First-principles data

formula, space group, theory, result
YMnO4, "I41/amd, No. 141", HSE06 hybrid DFT, computed minimum direct band gap 3.25 eV
TiNbGe2As2, "P4mm, No. 99", r2SCAN meta-GGA, mean Bader basin volume V_Bader of Ti 10.2 Å3; mean Bader basin volume V_Bader of Nb 14.0 Å3; mean Bader basin volume V_Bader of Ge 17.2 Å3; mean Bader basin volume V_Bader of As 21.0 Å3
Sc8Ge3SbTe4, "R-3m, No. 166", r2SCAN meta-GGA, plasma frequency ω_p 2.68 eV; root-mean-square Fermi velocity 5.80 ×10⁵ m/s; ρ_0λ product 40.2 ×10⁻¹⁶ Ω m²; minimum unscreened plasma frequency 2.55 eV; ħω_p (max) 2.75 eV; ρλ along the most favorable axis 38.9 ×10⁻¹⁶ Ω m²
C16H16ClN3O4, "P-1, No. 2", r2SCAN+rVV10, average net Bader charge per C atom 0.34 e; average net Bader charge per H atom 0.07 e; average net Bader charge per O atom -1.18 e; average net Bader charge per N atom -0.50 e; average net Bader charge per Cl atom -0.31 e